DFT results

hexagonal VS2 (P63/mmc) by PBE+D3(BJ) -> mean ρ0 × λ over crystal directions 20.36 10⁻¹⁶ Ω m², ρλ perpendicular to the c-axis 17.62 10⁻¹⁶ Ω m², ρλ along the c-axis 29.52 10⁻¹⁶ Ω m²
cubic CaPb3 (Pm-3m), with the lattice vectors of LaPb3 by PBEsol -> mean ρ0 × λ over crystal directions 21.27 10⁻¹⁶ Ω m², Poisson's ratio (Hill) 0.310, longitudinal wave velocity of the polycrystalline aggregate 2.646 km s⁻¹, transverse sound velocity vt of the polycrystalline aggregate 1.388 km s⁻¹, Debye temperature (elastic) 150.3 K
Ni2CoPd (P-6m2) by PBE -> mean ρ0 × λ over crystal directions 6.372 10⁻¹⁶ Ω m², ρλ perpendicular to the c-axis 5.301 10⁻¹⁶ Ω m², ρλ along the c-axis 10.69 10⁻¹⁶ Ω m²
tetragonal CoAl3 (P4/mmm) by PBE -> mean ρ0 × λ over crystal directions 9.703 10⁻¹⁶ Ω m², ρλ perpendicular to the c-axis 9.948 10⁻¹⁶ Ω m², ρλ along the c-axis 9.249 10⁻¹⁶ Ω m², Poisson's ratio (Hill) 0.368
tetragonal RuCoNi (I4mm) by PBEsol -> mean ρ0 × λ over crystal directions 5.211 10⁻¹⁶ Ω m², ρλ perpendicular to the c-axis 4.497 10⁻¹⁶ Ω m², ρλ along the c-axis 7.639 10⁻¹⁶ Ω m²
hexagonal TlBi2 (P6/mmm) by PBE -> mean ρ0 × λ over crystal directions 10.98 10⁻¹⁶ Ω m², ρλ perpendicular to the c-axis 12.75 10⁻¹⁶ Ω m², ρλ along the c-axis 8.594 10⁻¹⁶ Ω m², Poisson's ratio (Hill) 0.355, longitudinal wave velocity of the polycrystalline aggregate 2.332 km s⁻¹, transverse sound velocity vt of the polycrystalline aggregate 1.107 km s⁻¹
rhombohedral AlNbC2 (R-3m) by PBE -> mean ρ0 × λ over crystal directions 16.19 10⁻¹⁶ Ω m², ρλ perpendicular to the c-axis 15.57 10⁻¹⁶ Ω m², ρλ along the c-axis 17.60 10⁻¹⁶ Ω m², Poisson's ratio (Hill) 0.273, longitudinal wave velocity of the polycrystalline aggregate 8.515 km s⁻¹, transverse sound velocity vt of the polycrystalline aggregate 4.759 km s⁻¹
tetragonal TaRuNi2 (P4/mmm) by PBE -> mean ρ0 × λ over crystal directions 9.818 10⁻¹⁶ Ω m², ρλ perpendicular to the c-axis 13.10 10⁻¹⁶ Ω m², ρλ along the c-axis 6.541 10⁻¹⁶ Ω m², Poisson's ratio (Hill) 0.297, longitudinal wave velocity of the polycrystalline aggregate 5.544 km s⁻¹, transverse sound velocity vt of the polycrystalline aggregate 2.980 km s⁻¹
hexagonal Fe5Ni (P-6m2), with the lattice vectors of Ru5Ni by PBE -> mean ρ0 × λ over crystal directions 8.485 10⁻¹⁶ Ω m², ρλ perpendicular to the c-axis 7.855 10⁻¹⁶ Ω m², ρλ along the c-axis 10.10 10⁻¹⁶ Ω m²
tetragonal NiMo (P4/mmm), with the lattice vectors of NiCu by PBEsol -> mean ρ0 × λ over crystal directions 4.524 10⁻¹⁶ Ω m², ρλ perpendicular to the c-axis 4.020 10⁻¹⁶ Ω m², ρλ along the c-axis 6.038 10⁻¹⁶ Ω m²
tetragonal Co2TlSe2 (I4/mmm) by PBEsol -> mean ρ0 × λ over crystal directions 14.88 10⁻¹⁶ Ω m², ρλ perpendicular to the c-axis 11.68 10⁻¹⁶ Ω m², ρλ along the c-axis 32.92 10⁻¹⁶ Ω m²
Pt2LiIn (P4/mmm) by PBEsol -> mean ρ0 × λ over crystal directions 10.26 10⁻¹⁶ Ω m², ρλ perpendicular to the c-axis 11.35 10⁻¹⁶ Ω m², ρλ along the c-axis 8.605 10⁻¹⁶ Ω m², Poisson's ratio (Hill) 0.317, longitudinal wave velocity of the polycrystalline aggregate 4.131 km s⁻¹, transverse sound velocity vt of the polycrystalline aggregate 2.141 km s⁻¹
hexagonal BiNi (P63/mmc), with the lattice vectors of BiPd by PBE -> mean ρ0 × λ over crystal directions 10.57 10⁻¹⁶ Ω m², ρλ perpendicular to the c-axis 10.09 10⁻¹⁶ Ω m², ρλ along the c-axis 11.66 10⁻¹⁶ Ω m²
2H-VSe2 (P63/mmc) by PBE+D3(BJ) -> mean ρ0 × λ over crystal directions 43.68 10⁻¹⁶ Ω m², ρλ perpendicular to the c-axis 37.62 10⁻¹⁶ Ω m², ρλ along the c-axis 64.44 10⁻¹⁶ Ω m²
trigonal CV2 (P-3m1) by PBEsol -> mean ρ0 × λ over crystal directions 23.35 10⁻¹⁶ Ω m², ρλ perpendicular to the c-axis 24.37 10⁻¹⁶ Ω m², ρλ along the c-axis 21.56 10⁻¹⁶ Ω m², Poisson's ratio (Hill) 0.328, longitudinal wave velocity of the polycrystalline aggregate 7.761 km s⁻¹, transverse sound velocity vt of the polycrystalline aggregate 3.927 km s⁻¹
tetragonal TaRuNiAl (P4mm) by PBEsol -> mean ρ0 × λ over crystal directions 8.694 10⁻¹⁶ Ω m², ρλ perpendicular to the c-axis 8.013 10⁻¹⁶ Ω m², ρλ along the c-axis 10.47 10⁻¹⁶ Ω m², Poisson's ratio (Hill) 0.366, longitudinal wave velocity of the polycrystalline aggregate 5.119 km s⁻¹, transverse sound velocity vt of the polycrystalline aggregate 2.350 km s⁻¹
tetragonal Ag2CuIn (P4/mmm) by PBEsol -> mean ρ0 × λ over crystal directions 8.656 10⁻¹⁶ Ω m², ρλ perpendicular to the c-axis 8.333 10⁻¹⁶ Ω m², ρλ along the c-axis 9.384 10⁻¹⁶ Ω m², Poisson's ratio (Hill) 0.391
tetragonal NiAgPt2 (P4/mmm), with the lattice vectors of NiAgCu2 by PBE -> mean ρ0 × λ over crystal directions 6.321 10⁻¹⁶ Ω m², ρλ perpendicular to the c-axis 5.977 10⁻¹⁶ Ω m², ρλ along the c-axis 7.141 10⁻¹⁶ Ω m²
tetragonal AuIn3 (P4/mmm) by PBE -> mean ρ0 × λ over crystal directions 9.366 10⁻¹⁶ Ω m², ρλ perpendicular to the c-axis 8.893 10⁻¹⁶ Ω m², ρλ along the c-axis 10.48 10⁻¹⁶ Ω m², Poisson's ratio (Hill) 0.430, longitudinal wave velocity of the polycrystalline aggregate 2.224 km s⁻¹, transverse sound velocity vt of the polycrystalline aggregate 0.781 km s⁻¹
Ag2CuSn (Fm-3m) by PBE -> mean ρ0 × λ over crystal directions 13.18 10⁻¹⁶ Ω m²
trigonal TiCoAl2 (P3m1) by PBE -> mean ρ0 × λ over crystal directions 19.80 10⁻¹⁶ Ω m², ρλ perpendicular to the c-axis 19.78 10⁻¹⁶ Ω m², ρλ along the c-axis 19.86 10⁻¹⁶ Ω m²
NiPt (I41/amd), on the lattice of NiCu by PBE -> mean ρ0 × λ over crystal directions 5.689 10⁻¹⁶ Ω m², ρλ perpendicular to the c-axis 5.334 10⁻¹⁶ Ω m², ρλ along the c-axis 6.564 10⁻¹⁶ Ω m²
tetragonal RuNiPt2 (P4/mmm), with the lattice vectors of RuNiCu2 by PBEsol -> mean ρ0 × λ over crystal directions 4.302 10⁻¹⁶ Ω m², ρλ perpendicular to the c-axis 4.172 10⁻¹⁶ Ω m², ρλ along the c-axis 4.588 10⁻¹⁶ Ω m²
tetragonal Co2PtAl2 (I4/mmm), with the lattice vectors of Co2CuAl2 by PBE -> mean ρ0 × λ over crystal directions 9.925 10⁻¹⁶ Ω m², ρλ perpendicular to the c-axis 8.431 10⁻¹⁶ Ω m², ρλ along the c-axis 15.37 10⁻¹⁶ Ω m²